{"formula": "WSrK2O5", "sg": "Fmm2", "xc": "r²SCAN", "density [g/cm³]": 4.48, "cohesive energy [eV/atom]": 5.30}
{"formula": "FeLi2CsF6", "sg": "Immm", "xc": "r²SCAN", "density [g/cm³]": 3.63, "energy above competing phases [meV/atom]": 45, "cohesive energy [eV/atom]": 4.30}
{"formula": "Li3TeF", "sg": "Pm-3m", "xc": "r²SCAN+rVV10", "density [g/cm³]": 3.81, "cohesive energy [eV/atom]": 3.57}
{"formula": "Cu2IO6", "sg": "C2/m", "xc": "r²SCAN+rVV10", "density [g/cm³]": 5.50, "energy above competing phases [meV/atom]": 110, "cohesive energy [eV/atom]": 3.38, "states at Fermi level [per eV per atom]": 0.30}
{"formula": "KMnO4", "sg": "I41/a", "xc": "r²SCAN+U", "density [g/cm³]": 2.77, "lab value": "KMnO4 (orthorhombic, Pnma): density 2.7 g/cm³ (298 K)"}
{"formula": "CaP4", "sg": "P21/c", "xc": "r²SCAN", "density [g/cm³]": 2.35, "energy above competing phases [meV/atom]": 12, "cohesive energy [eV/atom]": 3.72}
{"formula": "K2ScIO6", "sg": "Fm-3m", "xc": "GGA-PBE", "density [g/cm³]": 4.37, "energy above competing phases [meV/atom]": 17, "cohesive energy [eV/atom]": 4.19}
{"formula": "SiB2O4F2", "sg": "I-42d", "xc": "GGA-PBE", "density [g/cm³]": 0.96, "energy above competing phases [meV/atom]": 19, "cohesive energy [eV/atom]": 6.18}
{"formula": "BaVP2O8", "sg": "C2/m", "xc": "r²SCAN+rVV10", "density [g/cm³]": 3.95, "energy above competing phases [meV/atom]": -41, "cohesive energy [eV/atom]": 5.90}
{"formula": "Y13Ni2Al3", "sg": "Immm", "xc": "r²SCAN", "density [g/cm³]": 4.47, "energy above competing phases [meV/atom]": 57, "cohesive energy [eV/atom]": 4.29, "states at Fermi level [per eV per atom]": 0.95}
{"formula": "NbBeH7", "sg": "I4/mmm", "xc": "r²SCAN", "density [g/cm³]": 2.05, "energy above competing phases [meV/atom]": 152, "cohesive energy [eV/atom]": 2.92}
{"formula": "V4MgO5", "sg": "I4/m", "xc": "r²SCAN", "density [g/cm³]": 5.25, "energy above competing phases [meV/atom]": 34, "cohesive energy [eV/atom]": 5.82}
{"formula": "Pt3NiCaO8", "sg": "R-3m", "xc": "r²SCAN+U", "density [g/cm³]": 7.54, "energy above competing phases [meV/atom]": 12}
{"formula": "Ca2P2Se6", "sg": "P21/c", "xc": "r²SCAN+rVV10", "density [g/cm³]": 4.14, "cohesive energy [eV/atom]": 3.84}
{"formula": "Eu2TiWO6", "sg": "Fm-3m", "xc": "r²SCAN", "density [g/cm³]": 8.58, "energy above competing phases [meV/atom]": 83, "cohesive energy [eV/atom]": 6.42, "states at Fermi level [per eV per atom]": 0.35}
{"formula": "full-Heusler SnNi2Lu", "xc": "GGA-PBE", "density [g/cm³]": 10.37, "energy above competing phases [meV/atom]": 28, "cohesive energy [eV/atom]": 4.70, "states at Fermi level [per eV per atom]": 0.65}